[r2SCAN+rVV10] ordered Cs0.5Rb0.5TlBr4 (I-4, no. 82): compression modulus = 13 GPa
[r2SCAN+rVV10] Sr3GeBr2 (Immm): a-axis hole mass m_h,a = 0.14 m_e, hole effective mass along the b axis = 1.4 m_e, hole mass parallel to the c-axis = 3.0 m_e
[r2SCAN+U] Fe7(HPO4)4(PO4)2 (P-1, no. 2): O 2p electron count per atom (filled states) = 5.1, occupied O 2p band centre relative to the VBM = -5.10 eV
[r²SCAN] ZrTi2Ga2 (P4/mbm): EFG tensor eigenvalue V_zz for Zr = 4.96 ×10²¹ V/m², EFG asymmetry (Zr) = 0.00, magnitude of the Zr quadrupole coupling constant = 21.1 MHz, highest NQR transition frequency for Zr = 6.33 MHz, EFG tensor eigenvalue V_zz for Ti = -3.10 ×10²¹ V/m², EFG asymmetry (Ti) = 0.30
[r²SCAN] CrPd5Ag2 (I4/mmm, no. 139): largest on-site spin moment (sphere-integrated) = 3.34 μB
[r2SCAN+rVV10] Mn2PdTe4 (Fd-3m, no. 227): D(E_F) with spin-orbit interaction = 0.42 per eV per atom
[r²SCAN] NaAtO3 (Pnma): E(VB) − E(VB−1) = 0.03 eV
[r²SCAN] Ra2CdGe2O7 (P-421m, no. 113): EFG tensor eigenvalue V_zz for Ra = -21.5 ×10²¹ V/m², EFG asymmetry (Ra) = 0.10, EFG tensor eigenvalue V_zz for Cd = 9.01 ×10²¹ V/m², EFG asymmetry (Cd) = 0.00, EFG tensor eigenvalue V_zz for Ge = 8.78 ×10²¹ V/m², EFG asymmetry (Ge) = 0.83